When TiSO5 (Pnma) is calculated with HSE06, the theoretical band gap is 3.63 eV.